Computed values

DFT (r2SCAN) predicts that Ta2NbW2Re4 (space group I4/mmm) has a formation energy from the elements of -0.27 eV atom⁻¹.